DFT results

transition-state theory on ωB97M-V//r²SCAN+rVV10 predicts that tetrakis(dimethylamido)hafnium adsorbed on a full inhibitor layer of imidazole (bound by imidazole + OH* → C3H3N2* + H2O; 3.3 per nm²), less one molecule per cell, on amorphous HfO2 with 6.7×10¹⁴ OH/cm² (in-plane cell area 1.19 nm²) (remark: not checked against measurements; a better pose may have been missed; one patch of a glass that a learned potential made; with estimated vibrations) has an Arrhenius parameter E_a of molecular desorption at 250 °C of 1.30 eV, a log10(k_des/s⁻¹) for molecular desorption at 150 °C of 3.5, a log10(k_des/s⁻¹) for molecular desorption at 250 °C of 6.5 and a log10(k_des/s⁻¹) for molecular desorption at 350 °C of 8.5.
transition-state theory on optB88-vdW//r²SCAN+rVV10 gives trimethylaluminium adsorbed on a full inhibitor layer of butanethiol (bound by BuSH → C4H9S* + ½ H2; 6.1 per nm²), less one molecule per cell, on bare tungsten(110) (in-plane cell area 1.48 nm²) (remark: not checked against measurements; the reference layer relaxed to a lower form; with estimated vibrations) an Arrhenius parameter E_a of molecular desorption at 250 °C of 0.43 eV, a log10(k_des/s⁻¹) for molecular desorption at 150 °C of 10.7, a log10(k_des/s⁻¹) for molecular desorption at 250 °C of 11.7 and a log10(k_des/s⁻¹) for molecular desorption at 350 °C of 12.4.
transition-state theory on r²SCAN+rVV10 gives (cyclopentadienyl)tris(dimethylamido)hafnium adsorbed on a full inhibitor layer of octylphosphonic acid (bound by OctPO3H2 + OH* → PC8H18O3* + H2O; 4.1 per nm²), less one molecule per cell, on amorphous SiO2 with 4.1×10¹⁴ OH/cm² (in-plane cell area 1.45 nm²) (remark: not checked against measurements; one patch of a glass that a learned potential made; the reference layer relaxed to a lower form; the slab has a lower form; with estimated vibrations) an Arrhenius parameter E_a of molecular desorption at 250 °C of 0.75 eV, a log10 A (s⁻¹), molecular desorption, 250 °C of 19.1, a log10(k_des/s⁻¹) for molecular desorption at 150 °C of 10.1, a log10(k_des/s⁻¹) for molecular desorption at 250 °C of 11.9 and a log10(k_des/s⁻¹) for molecular desorption at 350 °C of 13.0.
transition-state theory on rev-vdW-DF2//r²SCAN+rVV10 predicts that MoCl5 adsorbed on a full inhibitor layer of benzenethiol (bound by PhSH → C6H5S* + ½ H2; 2.8 per nm²) on clean TiN(100) (in-plane cell area 1.78 nm²) (remark: not checked against measurements; with estimated vibrations) has an Arrhenius parameter E_a of molecular desorption at 400 °C of 2.37 eV, a log10(k_des/s⁻¹) for molecular desorption at 250 °C of -3.5, a log10(k_des/s⁻¹) for molecular desorption at 400 °C of 1.6 and a log10(k_des/s⁻¹) for molecular desorption at 550 °C of 4.8.
transition-state theory on optB88-vdW//r²SCAN+rVV10 predicts that tricarbonyl(trimethylenemethane)ruthenium adsorbed on a full inhibitor layer of p-toluidine (bound by toluidine → C7H8N* + ½ H2; 1.9 per nm²) on bare ruthenium(0001) (in-plane cell area 1.57 nm²) (remark: not checked against measurements; it binds more strongly between the inhibitors; rates may be too high at low temperature; with estimated vibrations) has an Arrhenius parameter E_a of molecular desorption at 250 °C of 0.51 eV, a log10(k_des/s⁻¹) for molecular desorption at 150 °C of 11.4 and a log10(k_des/s⁻¹) for molecular desorption at 250 °C of 12.6.